First-principles data

Within r2SCAN+rVV10, InBN2 in Pmm2, #25 is found to have a mean atomic volume of 12.3 Å³/atom.

Zn2CuAg in P4/mmm, #123 (+1.5% uniaxial strain along [110]) was studied in GGA-PBE, where its mean atomic volume equals 14.7 Å³/atom.